Calculated properties

According to MS0, cesium nonachlorodibismuthate in P321, No. 150 (remark: doubtful: it includes the strain energy of another functional's geometry) has an enthalpy of formation of -1.58 eV atom⁻¹.